Computed values

1. IrRhGe4 [I41/amd]: PET-MAD-S 1.6 (machine-learned potential) polycrystalline shear modulus in the Voigt-Reuss-Hill approximation 13.64 GPa, Hill-averaged Young's modulus 39.56 GPa, VRH Poisson's ratio 0.451, polycrystalline longitudinal sound velocity 3.993 km/s, transverse acoustic velocity vT in polycrystalline form 1.198 km/s, Debye temperature from elastic wave velocities 157.9 K
2. Cs2TlMnCl6 [Fm-3m], (110) surface, 14.9 Å film: PET-OMat-S (machine-learned potential) surface energy γ 0.12 J/m^2
3. YRe4Si2 [P42/mnm], (001) surface, 6.2 Å film: HSE12s (remark: doubtful: it includes the strain energy of another functional's geometry) surface energy γ 3.23 J/m^2
4. Ba4Cd2AsP3 [Cm]: PBEsol+D3(BJ) (remark: doubtful: it includes the strain energy of another functional's geometry) E_mix (ref. Ba2CdAs2 and Ba2CdP2, both Ibam) 1.522 meV atom⁻¹
5. PdAuSb2 [P-3m1], (10-10) surface, 7.4 Å film: MACE-MPA-0 (machine-learned potential) surface energy γ 0.41 J/m^2
6. La6BiSe5 [C2/m], Te dopant on a Se site (site 1 of 3), 1 in 15: r2SCAN meta-GGA density of states within about 0.4 eV of the Fermi energy 0.576 states/eV per atom
7. Li3SbNi2O6 [C2/m]: PBEsol+DMFT largest screened d-shell local moment in the paramagnetic phase 1.879 Bohr magnetons, maximum instantaneous local moment of a d shell 1.911 Bohr magnetons
8. Sc8Te11Se [C2]: MACE-MPA-0 (machine-learned potential) transverse acoustic velocity vT in polycrystalline form 2.145 km/s, Debye temperature from elastic wave velocities 226.3 K
9. Au3In5Sn [Imm2], (100) surface, 9.2 Å film: GGA-PBEsol (remark: doubtful) density of states within about 0.2 eV of the Fermi energy 0.422 states/eV per atom
10. Ba2Au4AgSi3 [P-4m2], neutral Ag-on-Au antisite (site 2 of 3), 30-atom cell, from the pure elements: PET-OMAD-S (machine-learned potential) E_form 0.50 eV
11. MnNiSn [P63/mmc], (11-20) surface, 6.5 Å film: r2SCAN meta-GGA total magnetic moment per atom 1.43 μ_B/atom
12. Al3GaO4 [C2]: HSE06 hybrid DFT formation energy per atom -2.29 eV/atom
13. Mg2InN [R-3m], neutral Mg-on-In antisite, 28-atom cell, from the pure elements: HSE06 hybrid DFT (remark: doubtful: it includes the strain energy of another functional's geometry) E_form 0.15 eV
14. TiV2C [Cmcm], (010) surface, 4.3 Å film: r2SCAN meta-GGA nearest-neighbor distance averaged over all atoms 2.217 Å, geometric slab thickness excluding atomic radii 3.299 Å, minimum distance between any two atoms 2.211 Å
15. NbMo3S7Se [Cm], neutral missing Mo atom (next to 6 S), 24-atom cell: HSE06+D3(BJ) (remark: doubtful: the cell, or its vacuum, may be too small for this result) density of states within about 0.4 eV of the Fermi energy 0.046 states/eV per atom
16. MgIrAgIn [F-43m], Cu substituting for Ag, 1 in 8: GGA-PBEsol substitution energy E_sub 0.14 eV
17. Bi2Sb3GaTe9 [Cm], sheet, 2 layers: N12 (remark: doubtful) electron affinity χ 4.43 eV
18. Sr4RhPt [C2/c], (001) surface, 11.1 Å film: WC (remark: doubtful: it includes the strain energy of another functional's geometry) surface energy γ 0.85 J/m^2
19. Sc2InAlN4 [Cmmm], Hf dopant on a Sc site, 1 in 8: HSE06 hybrid DFT computed largest energy gap near the Fermi level 1.805 eV, computed energy of the lowest unoccupied state relative to the highest occupied state 0.000 eV
20. AgCd2AlS4 [I-42m], Sn dopant on an Al site, 1 in 4: HSE06 hybrid DFT computed largest energy gap near the Fermi level 1.649 eV, computed energy of the lowest unoccupied state relative to the highest occupied state 0.000 eV
21. Cd5BeS3Te3 [Cm]: r2SCAN meta-GGA median photon energy hν for optical transitions 5.163 eV
22. ZnSnAsSb [Cc], (010) surface, 8.6 Å film: DFT-LDA VBM depth below vacuum 4.87 eV
23. Heusler-type trimanganese silicide: GGA-PBEsol (remark: doubtful) total magnetic moment per atom 0.27 μ_B/atom
24. MgGa5 [C2/m], (110) surface, 3.7 Å film: HSE06 hybrid DFT (remark: doubtful: it includes the strain energy of another functional's geometry) surface energy γ 0.71 J/m^2